First-principles data

We ran ωB97M-V//ωB97X-D3(BJ) on gaseous Pd(allyl) (name: (allyl)palladium) and found that its C-centred 2p character of the orbital holding the additional electron in the structurally rearranged anion is 35 %, its Pd-centred 4d character of the orbital holding the additional electron in the structurally rearranged anion is 33 %, its Pd-centred 5s character of the orbital holding the additional electron in the structurally rearranged anion is 22 %, its excess-electron orbital weight outside the occupied shells of the isolated atoms (rearranged anion) is 8 % and its root-mean-square radius of the orbital occupied by the excess electron in the rearranged anion is 2.1 Å.

When gaseous Al(OAc)3 (name: tris(acetato)aluminium) is calculated with ωB97M-V//ωB97X-D3(BJ) (remark: the ion is at best metastable), the C-centred 2p character of the orbital holding the additional electron in the structurally rearranged anion is 49 %, the O-centred 2p character of the orbital holding the additional electron in the structurally rearranged anion is 27 %, the C-centred 2s character of the orbital holding the additional electron in the structurally rearranged anion is 7 %, the H-centred 1s character of the orbital holding the additional electron in the structurally rearranged anion is 6 %, the Al-centred 3p character of the orbital holding the additional electron in the structurally rearranged anion is 6 % and the root-mean-square radius of the orbital occupied by the excess electron in the rearranged anion is 1.6 Å.